| Crystal | Case | Theory | Remark | Result |
|---|---|---|---|---|
| reaction dmpd* → CH3C(CH2)CC(CH2)CH3* + H* on Ru(10-11) | dmpd: 2,4-dimethylpentadienyl | r²SCAN+rVV10//rev-vdW-DF2 | not checked against measurements | reaction energy with each species adsorbed separately -0.45 eV |
| Si0.5Ge0.5(100)(2×1) with one Cl per dimer atom | etch step (*Si)SiCl3 → *SiCl + SiCl2(g) (SiCl2 leaving; once the site has reacted with 2 HCl), 1.22 nm² slab cell | rev-vdW-DF2//r²SCAN+rVV10 | r2SCAN+rVV10 missed its lab check on desorption; includes the strain of a crowded layer; one random arrangement of the alloy | E_rxn to the isolated products 1.12 eV; E_des of the gaseous product 0.31 eV |
| splitting of surface-bound CuH into adsorbed copper and hydrogen atoms on Cu(111) | - | rev-vdW-DF2 | this method puts whole depositions too far uphill | reaction energy with each species adsorbed separately -0.23 eV |
| surface reaction Ti(NH3)Cl2_ads → Ti(NH3)Cl_ads + Cl_ads on TiN(100), N/Ti termination | - | r²SCAN+rVV10//rev-vdW-DF2 | this method puts whole depositions too far uphill | reaction energy with each species adsorbed separately 1.11 eV |
| reaction CH2CHCH* + O* → CHCHCH* + OH* on the Co(0001) surface | - | optB88-vdW//rev-vdW-DF2 | not checked against measurements | reaction energy with each species adsorbed separately 0.22 eV |
| amorphous Ta2O5 with 4.7 OH per nm² | reaction O-H* + Hf(MeCp)2Me(OMe) → O-Hf(MeCp)2(OMe)* + CH4 (Hf(MeCp)2Me(OMe) = methoxo(methyl)bis(methylcyclopentadienyl)hafnium), 1.27 nm² cell | HSE06-D3(BJ)//r²SCAN+rVV10 | not checked against measurements; one patch of a glass that a learned potential made; the slab has a lower form | energy of the adsorbed products relative to the separated reactants -3.36 eV; energy of the separated products relative to the separated reactants -3.11 eV; by-product desorption energy 0.24 eV |
| SiCl2N(CH3)2(ads) → SiClN(CH3)2(ads) + Cl(ads) on Si-terminated IrSi(011) (axes b < a < c) | - | r²SCAN+rVV10//rev-vdW-DF2 | not checked against measurements | reaction energy with each species adsorbed separately -0.55 eV |
| reaction Rh(CH2CHCH2)* + H* → Rh* + CH3CHCH2* on Si-terminated MnP-type RhSi(011) (axes b < a < c) | - | rev-vdW-DF2 | this method puts whole depositions too far uphill | reaction energy with each species adsorbed separately 0.77 eV |
| splitting of surface-bound PF into adsorbed fluorine and phosphorus atoms on Ni/Si-terminated NiSi(111) | - | rev-vdW-DF2 | not checked against measurements | reaction energy with each species adsorbed separately -1.71 eV |
| acac-release step BHOC(CH3)(CHC(CH3)(O))* ⟶ acac* + BH* at the Ir(111) surface | acac: acetylacetonate | optB88-vdW//rev-vdW-DF2 | not checked against measurements | reaction energy with each species adsorbed separately 0.16 eV |
| amorphous SiO2 with 4.1 OH per nm² | reaction O-H* + Ru(EtCp)(dmpd) → O-Ru(dmpd)* + EtCpH (Ru(EtCp)(dmpd) = (2,4-dimethylpentadienyl)(ethylcyclopentadienyl)ruthenium), 1.45 nm² cell | rev-vdW-DF2//r²SCAN+rVV10 | not checked against measurements; one patch of a glass that a learned potential made; the slab has a lower form | energy of the adsorbed products relative to the separated reactants -0.31 eV; energy of the separated products relative to the separated reactants 1.20 eV; by-product desorption energy 1.51 eV |
| Rh(CH2CHCH)(CO)2* → Rh(CO)2* + CH2CHCH* on Al/Rh-terminated RhAl(110) | - | rev-vdW-DF2 | this method puts whole depositions too far uphill | reaction energy with each species adsorbed separately 0.20 eV |